Simulation summary

Si (silicon), interstitial vanadium, q = +2, spin state 2S = 3 / HSE06 / V self-force constant (same in all directions) 10.2 eV/Å²
F_O defect in a-In-Ga-Zn-O with a cation ratio of In:Ga:Zn = 3:1:1, O site, originally CN = 3 with r(O–In) = 2.03, 2.06, 2.09 Å, EC − EF = 0, w.r.t. ½F2 and ½O2 / DD-PBE0 (remark: a learned potential made the glass; not checked against measurements; one site in one model; includes a lasting rearrangement of the glass) / energy required to form the defect in charge state -1 0.60 eV
amorphous HfO2 with 6.7 OH per nm², reaction HfCl4 → HfCl3* + Cl* at a full inhibitor layer of bis(dimethylamino)dimethylsilane (bound by SiMe2(NMe2)2 + H* → SiC4H12N* + C2H7N; 1.7 per nm²), less one molecule per cell,, 1.19 nm² cell / r2SCAN+rVV10 (remark: one patch of a glass that a learned potential made) / partial charge of the reacting O atom at the transition state from Bader analysis -1.38 e / partial charge of the reacting Cl atom at the transition state from Bader analysis -0.74 e
Hacac adsorbed on Al-terminated θ-CuAl2(001), Hacac: acetylacetone (enol) / optB88-vdW//rev-vdW-DF2 (remark: the same calculation in rev-vdW-DF2 missed its lab check on binding energies) / harmonic free energy of adsorption at 10 Pa and 200 °C -0.66 eV / harmonic free energy of adsorption at 10 Pa and 300 °C -0.35 eV / harmonic free energy of adsorption at 10 Pa and 400 °C -0.05 eV
Mo(NH3)(CO)6 adsorbate on the mixed molybdenum/nitrogen termination of beta-Mo2N(001) / RPBE//rev-vdW-DF2 (remark: the same calculation in rev-vdW-DF2 missed its lab check) / formation energy referenced to solid Mo and gas-phase CH4, H2O, NH3 and H2 12.10 eV
amorphous SiO2 with 4.1×10¹⁴ OH/cm², MoCl5 adsorbed on a full inhibitor layer of butanoic acid (bound by nPrCOOH + OH* → C4H7O2* + H2O; 3.4 per nm²), surface cell area 1.45 nm² / rev-vdW-DF2//r2SCAN+rVV10 (remark: not checked against measurements; one patch of a glass that a learned potential made; the slab has a lower form) / molecular E_ads, negative for exothermic adsorption -1.10 eV
N2 adsorbed on Ru(10-11) / rev-vdW-DF2 / ΔE_ZPE,ads 0.04 eV / net QTAIM charge on the adsorbate -0.92 e / ΔWF on adsorption, 0.93 nm² per adsorbate 0.12 eV / ω_max of the adsorbate (harmonic) 1144 cm⁻¹
gas-phase dissociative electron attachment e⁻ + HfF4(NCMe) → HfF3(NCMe)⁻ + F, NCMe: acetonitrile / ωB97M-V//ωB97X-D3(BJ) (remark: not checked against measurements) / 0 K thermochemical threshold energy 5.40 eV
clean InN (11-20), reaction Ga (adatom) + In (top layer) → Ga (top layer) + In (adatom) (incorporation of an adatom), 1.40 nm² supercell / rev-vdW-DF2//r2SCAN+rVV10 (remark: not checked against measurements; includes a rearrangement of the surface) / incorporation energy (negative if favourable) -1.14 eV
amorphous InGaZnO4 of low density (5.24 g/cm³), Ga atom (neighbours O at 1.75, 1.80 and 1.80 Å; nearest metal Zn at 2.78 Å; 2.29 Å from the defect) at an O vacancy (charge +2; the missing O was bonded to 2 Ga and 1 Zn; nearest metals Ga at 2.3 Å, Ga at 2.8 Å, Zn at 3.4 Å and In at 4.0 Å) / r2SCAN ΔSCF (remark: not checked against measurements; a learned potential made the glass; without the cell's charged background, about 0.2 eV higher per unit of positive charge) / Ga 2p BE shift vs. mean Ga BE of the defect-free film 0.93 eV
gas-phase abstraction Ni(tmeda)Cl2 + SiH3 → Ni(tmeda)Cl + SiH3Cl, tmeda: tetramethylethylenediamine / transition-state theory with Eckart tunneling on PBE0-D3(BJ)//ωB97X-D3(BJ) (ωB97X-V for some structures) (remark: not checked against measurements; in ωB97M-V at 300 °C it's limited by collisions, so only an upper bound; overstated, as the saddle lies below the reactants) / log10 of the bimolecular rate constant in cm³/(molecule·s) at 100 °C (high-pressure limit) -9.4 / log10 of the bimolecular rate constant in cm³/(molecule·s) at 200 °C (high-pressure limit) -9.3 / log10 of the bimolecular rate constant in cm³/(molecule·s) at 300 °C (high-pressure limit) -9.3 / log10 of the bimolecular rate constant in cm³/(molecule·s) at 400 °C (high-pressure limit) -9.3
CsCl-type RuAl Σ3 (112)[1-10] symmetric tilt boundary with Ti replacing Al, 4.59 solutes per nm² of boundary / r²SCAN / closest Ti-Ru approach 2.55 angstrom / closest Ti-Al approach 3.01 angstrom / QTAIM (Bader) atomic charge of the Ti solute 1.47 e / expansion normal to the boundary relative to the clean boundary 0.06 angstrom
HBr/In2O3(111) (bixbyite phase, coverage 10.1 nm⁻², clean starting surface), 1.78 nm² supercell / r2SCAN+rVV10 (remark: a rebuilt layer, which a real surface needn't reach) / change in the vacuum level from the unmodified surface, with potentials aligned deep in the slab 1.67 eV
CH3N(CH)CH2(a) → CH3N(C)CH2(a) + H(a) on the Mo(110) facet / r2SCAN+rVV10//rev-vdW-DF2 (remark: not checked against measurements) / ΔE_rxn (species adsorbed separately) -0.41 eV
GaN(10-10), with one OH on each top Ga and one H on each top N, etch step *Ga + *OH + HI(g) → *Ga-I + H2O(g) (HI turning OH into H2O), 0.99 nm² cell / HSE06-D3(BJ)//r2SCAN+rVV10 (remark: not checked against measurements) / E(separated products) − E(separated reactants) -0.94 eV
clean W(110), reaction [C5H14NSi]* + SiH2I2 → I* + [C5H14NSi]SiH2I* at a full inhibitor layer of (dimethylamino)trimethylsilane (bound by SiMe3(NMe2) → SiC5H14N* + ½ H2; 2.0 per nm²), 1.48 nm² supercell, gas pressure 10 Pa / transition-state theory on rev-vdW-DF2//r2SCAN+rVV10 (remark: not checked against measurements; a product has no bond to the surface, and might desorb; other bonds change too; with estimated vibrations) / log kb (base 10, backward reaction, s⁻¹) at 400 °C -3.4